With DD-r²SCAN, we obtain for a zinc-for-hafnium substitution (Zn_Hf) in ordered Hf₀.₅Zr₀.₅O₂ (space group Pc) (overall spin moment 1 μB when the defect charge is -1, 0 μB when it is -2) (remark: one charge is never the lowest (negative U); such values missed their lab check) a vertical emission energy for radiative electron capture at charge state -1 of 3.41 eV and a vertical photoionisation energy for electron release from charge state -2 of 6.05 eV.
With DFT-r2SCAN, we obtain for the W adatom on the terminating Si layer of the C11b WSi₂(112) slab (as-cleaved surface cell kept, top atoms shifted to the lowest minimum found) (remark: not checked against measurements; its lowest form is W on Si's site plus Si adatom; a lower path may exist; may depend on the cell's size; uses lower magnetic states in which it wasn't relaxed; this form of the face wouldn't be stable in equilibrium) a ν_0 along [11-1] from the Vineyard formula of 220 THz and an absolute value of the imaginary vibrational frequency at the transition state, along [11-1] of 2.5 THz.
Calculations on polar orthorhombic (Pca21) ZrO2 with Eu on 6.25% of the cation sites and compensating vacancies on 1.56% of the O sites (stress-free, one quasi-random Zr30Eu2O63 cell) with r²SCAN+rVV10 yield a unit-cell volume per cation site of 34.43 Å3 and an avg. polar displacement of anions vs. ideal fluorite lattice sites of 0.259 Å.
Calculations on O out-diffusion at the Ru/Si-terminated CsCl-type RuSi(110) surface (subsurface (up to 2.15 Å deep) → surface, most stable site of each, for the weakest-bound O at 9.6 atoms/nm² (7/cell), others still adsorbed) with RPBE on rescaled rev-vdW-DF2 geometries (remark: not checked against measurements; the layer reconstructs the surface, and other reconstructions may be lower; a whole plane shifted sideways, so it may depend on the slab's size; metastable, as a structure with another adatom moved lies lower; the saddle leads to a state with another adatom moved; not the effective barrier, as the route passes a lower minimum that would trap the atom) yield a saddle-point energy relative to the initial site, ZPE not included of 0.09 eV.
Calculations on the etch step (*O)3Si(NH2) + HF(g) + H2O(g) → (*O)2SiF(NH2) + *OH + H2O(g) (HF breaking the Si-O back bond, with H2O as the proton's relay) on (101) α-cristobalite SiO₂ bearing 4.9 NH₂ groups per nm² (supercell cross-section 1.63 nm²) with rev-vdW-DF2//r²SCAN+rVV10 (remark: not checked against measurements; the surface is metastable, as it has a lower form) yield a total adsorption energy of the two co-adsorbed reactants (negative for exothermic adsorption) of -1.28 eV, a reaction energy ΔE_r (free reactants → free products) of 0.57 eV, a reaction energy from separated reactants to separated products at the most favorable site found of -0.47 eV and an E(adsorbed products) − E(separated reactants) of -0.03 eV.
Calculations on the aqueous conversion of [Cd(C2H3O2)(OH)(H2O)3] (distorted trigonal bipyramidal, singlet, ligand bound by 1 carboxyl O) to [Cd(C2H3O2)(OH)(H2O)] (tetrahedral, singlet, ligand bound by 2 carboxyl O) (balanced by liquid water; ligand, in any protonation state: acetate) with r²SCAN-D4/SMD//B3LYP-D4 with no outer waters (remark: not checked against measurements) yield a ΔG°(25 °C) of 4.9 kJ/mol.
Calculations on the SiH3(NMe2)/Ni(100) adsorption system with no coadsorbates (coverage 1.04 per nm², reacted: split into SiC2H6N (on Ni) and 3 × H (on Ni), 3 Si-H bonds opened) with vdW-DF2 (remark: the same calculation in r2SCAN+rVV10 missed its lab check) yield a reactive adsorption energy E_ads vs. gas-phase adsorbate (more negative = stronger binding) of -2.26 eV.
Calculations on an In atom (with a share of the trapped electrons; neighbours O at 2.19, 2.22, 2.40 and 2.44 Å; nearest metal Zn at 2.94 Å; 1.94 Å from the defect) at an O vacancy with one H 2.2 Å away (charge -1; as H on metal; the missing O was bonded to 1 In and 3 Zn; the metals nearest to the vacant site are Zn at 1.5 Å, In at 1.9 Å, Zn at 2.4 Å, Zn at 2.5 Å and Zn at 3.7 Å) in amorphous 2:1:2 indium-gallium-zinc oxide with LAK on r²SCAN geometries (remark: such values missed their lab check, which had only other elements; a learned potential made the glass; metals trap two of the electrons, and in HSE06 such forms are almost never as stable as charge +1) yield a quadrupole coupling constant C_Q of ¹¹⁵In of -262 MHz and an EFG asymmetry parameter η of 0.59.
With r²SCAN molecular dynamics, we obtain for the recoil ejection of MoN from the surface of initially bare Mo(110), then modified (added N: 1.2 per nm²) (kick along the outward normal to the group MoN as a whole with ligands that it shared with its neighbours, which has 10 Mo-Mo and 3 N-Mo bonds to the surface and whose Mo lies 1.10 Å below the highest atom, 0.84 nm² cell at 0 K, one trajectory after a recoil of 9.319 eV) a change in potential energy ΔU at t = 147.86 fs of 7.99 eV, a change in potential energy ΔU at t = 201.01 fs of 8.18 eV and a change in potential energy ΔU at t = 228.41 fs of 7.98 eV.
With transition-state theory with Eckart tunneling on PBE0-D3(BJ)//ωB97X-D3(BJ), we obtain for the vapor-phase oxidative addition (OA) step RhCl₃ + HBr → RhHBrCl₃ (remark: the same calculation in ωB97M-V missed its lab check on rates; a ground state's spin is unsure; needs a change of spin, so may be far slower; may be far slower at low pressure; a path in another spin may be far faster) a triplet-channel log₁₀[k_∞(100 °C)/(cm³ molecule⁻¹ s⁻¹)] of -19.4, a triplet-channel log₁₀[k_∞(200 °C)/(cm³ molecule⁻¹ s⁻¹)] of -17.9, a triplet-channel log₁₀[k_∞(300 °C)/(cm³ molecule⁻¹ s⁻¹)] of -16.9 and a triplet-channel log₁₀[k_∞(400 °C)/(cm³ molecule⁻¹ s⁻¹)] of -16.1.
Calculations on the reaction CHCHCH* → C2H2* + CH* on Si/Ti-terminated C54-TiSi2(131) (axes a < b < c) with optB88-vdW//rev-vdW-DF2 (remark: not checked against measurements) yield a reaction energy for separately adsorbed reactants and products of -0.07 eV.
With LAK on r²SCAN geometries, we obtain for the 36 In atoms in a-In-Ga-O (cation ratio In:Ga = 1:1) (quenched sample no. 5, free of defects) (remark: such values missed their lab check, which had only other elements; a learned potential made the glass) a mean absolute C_Q(¹¹⁵In) (all sites) of 192 MHz, an average absolute nuclear quadrupole coupling constant (C_Q) of ¹¹⁵In for the 20 sites with 5-fold oxygen coordination of 191 MHz and an average absolute nuclear quadrupole coupling constant (C_Q) of ¹¹⁵In for the 15 sites with 6-fold oxygen coordination of 190 MHz.
Calculations on the C interstitial near the Al₂O₃/4H-SiC(0001) interface (3.6 Å into the 4H-SiC from interface 2, the C face, (000-1), of 4H-SiC against Al2O3, bonded to 1 C + 3 Si at charge +2, bonded to 1 C + 3 Si at charge -2) with HISS (remark: one site in one model; shallow levels aren't counted; includes a wider rearrangement of the stack) yield a lowest-formation-energy charge state with the Fermi level at the valence band edge of 4H-SiC of 2 e and a q at E_F = E_CBM (4H-SiC) of -2 e.
With r²SCAN with half a core hole, we obtain for an O atom (neighbours In at 2.07 Å (which has 6 O), In at 2.07 Å (5 O), In at 2.11 Å (6 O)) in a-In-Zn-O (cation ratio In:Zn = 5:1) (undefected host, quenched structure no. 1, broadening width 1 eV, energies corrected to reproduce the experimental peak in ZnO) (remark: not checked against measurements; a learned potential made the glass) an O K-edge XANES peak height (absolute cross section, peak 1 of 4) of 1.18 Mb, a X-ray absorption cross-section σ at the 2nd of 4 O K-edge peaks of 0.74 Mb, a σ_peak (O K-edge XAS, peak 3 of 4) of 0.59 Mb and a photoabsorption cross-section σ at O K-edge peak 4 of 4 of 0.51 Mb.
Calculations on the vacancy–calcium complex (v_O–Ca_Ga) in beta-gallium sesquioxide (mean bond lengths 1.91 Å to the 3 Ga neighbours of the O site and 2.00 Å to the 6 O neighbours of the Ga site, net magnetization 1 μB at charge 0 and 0 μB at charge -1, metastable configuration of charge -1) with HISS (remark: one charge is never the lowest (negative U); such values missed their lab check) yield a vertical emission energy for radiative electron capture at charge state 0 of 0.07 eV and a vertical photoionisation energy for electron release from charge state -1 of 2.97 eV.
Calculations on the short-circuited Pt/o-Hf₀.₅Zr₀.₅O₂/Pt heterostructure (polar Pca2_1 phase, all layers (111)-oriented) (6 cation planes thick, ordered alloy, fcc Pt strained to fit the film, abrupt single-domain model, polarization counted from cubic fluorite, with Nb in place of all the outermost cations and 1/2 O added for each outermost cation at its top interface) with LDA on r²SCAN+rVV10 geometries (remark: not checked against measurements; an electrode reconstructed; rough, as the potential in the film isn't linear) yield an interface-averaged electron Schottky barrier in the up-polarized state minus that in the down-polarized state of 0.01 eV.
With r²SCAN+rVV10//rev-vdW-DF2, we obtain for CH₃OH(ads) → CH₂OH(ads) + H(ads) on Ru(0001) at a CO precoverage of 9.8 nm⁻² (cell cross-section 1.02 nm^2) (remark: the same calculation in rev-vdW-DF2 missed its lab check on clean surfaces' barriers; any barrier to entering the layer is left out) an E_TS − E(gas-phase reactant) of -0.07 eV.
With r²SCAN on HSE06 geometries, we obtain for a molybdenum-for-silicon substitution (Mo_Si) in 4H-carborundum (4H polytype, charge 0, spin 1, on the quasi-cubic site of Si, about C3v symmetry, nucleus: Mo with 4 C at 2.02 to 2.07 Å, part of the defect and with the most spin) (remark: not checked against measurements) a ⁹⁵Mo quadrupolar coupling constant C_Q of -0.95 MHz.
Calculations on an O atom (bonded to 1 In, 2 Ga and 1 Zn; to 1 In and 2 Ga without the defect; 3.71 Å from the defect) at interstitial H (charge +1; as a hydroxyl; nearest metals Zn at 2.4 Å, Ga at 2.5 Å, In at 2.7 Å, Zn at 2.8 Å and Zn at 2.9 Å) in amorphous In-Ga-Zn oxide (In:Ga:Zn = 1:2:1) with HSE06 on r²SCAN geometries (remark: such values missed their lab check; a learned potential made the glass; the sign means little, as η is near 1) yield a nuclear quadrupole coupling constant C_Q of ¹⁷O of 2.73 MHz.
With RPBE ΔSCF on r²SCAN+rVV10 geometries, we obtain for a surface Co atom (bonded to 9 Co, and to 2 C and Co of the adsorbate; 0.2 Å above the adsorbate-free surface's top heavy atom; one of 2 alike) beside intact adsorbed CoCp2 on bare Co(0001) (coverage 1.19 per nm²) (remark: its lab check passed, but had no case like this; partly dissociated, with a bond stretched by over 18%; its calibration, in a metal, may not carry over; at best metastable, as a reacted form is lower; about the mean of a spin-split line) a Co 2p3/2 BE (vs. E_F, one-point calibration to experiment) of 778.15 eV.
With DFT-PBEsol, we obtain for a single B adatom on Rh(110) (remark: not checked against measurements) an E_ad, free-atom reference (negative for exothermic adsorption) of -7.487 eV.
Calculations on AlCl₃* dissociating to AlCl₂* + Cl* on Al/Ni-terminated NiAl(110) at 1.2 iPr-dad/nm² (1.64 nm² cell, iPr-dad: 1,4-diisopropyl-1,4-diazabutadiene) with harmonic transition-state theory on optB88-vdW//rev-vdW-DF2 (remark: the same calculation in rev-vdW-DF2 missed its lab check on clean surfaces' barriers; may be too fast, as any rise to the separated fragments isn't counted) yield a base-10 logarithm of the forward reaction rate constant in s⁻¹ at 200 °C of 9.5, a base-10 logarithm of the forward reaction rate constant in s⁻¹ at 300 °C of 10.1, a base-10 logarithm of the forward reaction rate constant in s⁻¹ at 400 °C of 10.5 and a log10(reaction probability per collision from the gas) at 300 °C, site blocking by the layer ignored of 0.0.
With r²SCAN with a full core hole, we obtain for an O atom (of a hydroxyl; neighbours Ga at 1.96 Å (which has 5 O), Ga at 2.09 Å (5 O), In at 2.19 Å (6 O); H at 0.989 Å; 0.99 Å from the defect) at interstitial H (charge +1; as a hydroxyl; nearest metals Ga at 2.6 Å, Ga at 2.6 Å, In at 2.7 Å, Zn at 2.8 Å and Ga at 2.8 Å) in amorphous 2:3:1 indium-gallium-zinc oxide (1 eV broadening, energies calibrated against the measured ZnO peak) (remark: not checked against measurements; a learned potential made the glass; includes a lasting rearrangement of the glass) an O K-edge XANES peak height (absolute cross section, peak 1 of 3) of 1.01 Mb, a X-ray absorption cross-section σ at the 2nd of 3 O K-edge peaks of 0.99 Mb and a σ_peak (O K-edge XAS, peak 3 of 3) of 1.14 Mb.
Calculations on an ordered monolayer of the thiol C7H8S (R-SH → RS* + H*, R = benzyl, H* on a surface anion) on pristine (110) surface of rutile TiO₂ (surface density 5.23 molecules per nm², 2 in each cell) with r²SCAN+rVV10 on rev-vdW-DF2 geometries (remark: this kind of calculation missed its lab check; sensitive to the slab's thickness; such changes were mostly too negative; not every molecule is bonded to the surface; protons moved, so the layer isn't quite the equation's product) yield a change in work function after coating, taken as the vacuum-level step with band bending neglected of -1.55 eV.
Calculations on Ta migration by the vacancy mechanism in MoP (space group P-6m2) (on Mo's site, paired with a vacancy of Mo, rich limits set by the pure elements or spontaneous vacancies, ignoring other compounds) with DFT-r2SCAN (remark: this method missed its lab check; a structure wasn't relaxed in its final electronic state; diffusion in real samples may be far faster) yield an activation energy of diffusion with equilibrium vacancies, Mo-rich of 6.33 eV and an activation energy of diffusion with equilibrium vacancies, P-rich of 4.92 eV.
Calculations on a phosphorus-for-bismuth substitution (P_Bi) in rhombohedral dibismuth triselenide (each chemical potential set to the energy per atom of the pure element) with rev-vdW-DF2 with HSE06 band edges (remark: not checked against measurements) yield an E_form (E_F at midgap) of 1.09 eV and a most stable charge state with the Fermi level at midgap of 0.00 e.
Calculations on a titanium interstitial defect (Tiᵢ) in zinc-blende gallium monoarsenide (charge +1, spin 3/2, about Td symmetry, nucleus: Ga with 4 As at 2.45 to 2.46 Å, 4.71 Å from the atom with the most spin, mean of 12 alike) with DFT-HSE06 (remark: the isotropic part lacks core polarization) yield an A_iso(⁶⁹Ga) of 7.85 MHz and a b(⁶⁹Ga) (axial hf term, A∥ = a + 2b) of 0.33 MHz.
Calculations on the removal of one surface atom as NH3(g) on a-Si₂N₂O bearing 1.7 NH₂, 3.4 OH and 3.4 NH nm⁻², after adsorption of 5.1 HF nm⁻² (1.18 nm^2 surface supercell) with HSE06//r²SCAN+rVV10 (remark: not checked against measurements; a rebuilt layer, which a real surface needn't reach; an upper bound; one patch of a glass that a learned potential made; the starting surface has a lower form) yield a removal energy at the easiest site found, with any ligands taken from the surface of 0.45 eV.
Calculations on a bilayer of PtSSe (S-Pt-Se from the bottom) in AbC CbA stacking (site letters run upward through the stack, cations lowercase and anions uppercase) with optB86b-vdW (remark: not checked against measurements; sensitive to the choice of valence shells) yield a total energy minus that of the AbC AcB-stacked structure of 113.30 meV per unit cell and an interlayer spacing d (between the facing atomic planes) of 3.684 Å.
Calculations on a Ga atom (bonded to 5 O; 3.90 Å from the defect) at interstitial H (charge +1; as a hydroxyl; nearest metals Ga at 2.3 Å, Zn at 2.4 Å, Zn at 2.5 Å, Ga at 2.7 Å and Ga at 2.8 Å) in amorphous Ga-Zn oxide (Ga:Zn = 1:1) with LAK on r²SCAN geometries (remark: such values missed their lab check; a learned potential made the glass) yield a C_Q (e²qQ/h) of ⁷¹Ga of -14.1 MHz.
Calculations on an O atom (bonded to 2 In and 2 Zn; 3.22 Å from the defect) at an O vacancy with one H 2.6 Å away (charge +1; as H on metal; the missing O was bonded to 1 In and 3 Zn; the metals nearest to the vacant site are Zn at 2.4 Å, Zn at 2.6 Å, Zn at 2.7 Å, In at 2.9 Å and Zn at 3.1 Å) in a-In-Zn-O (cation ratio In:Zn = 1:5) with DFT-r2SCAN (remark: such values missed their lab check; a learned potential made the glass; includes a lasting rearrangement of the glass) yield a nuclear quadrupole coupling constant C_Q of ¹⁷O of -3.18 MHz and an EFG asymmetry parameter η of 0.09.
Calculations on N on O's site next to interstitial H in bixbyite In2O3 (space group Ia-3) (net spin 1 μB at charge +1 and 0 μB at charge 0, in a metastable form at charge +1) with HISS (remark: one charge is never the lowest (negative U); such barriers missed their lab check, and real ones can be far lower) yield a classical barrier to electron trapping by the defect in charge state +1, from configuration-coordinate curves of 0.21 eV and a Marcus-theory energy barrier to electron capture, initial charge +1 of 0.33 eV.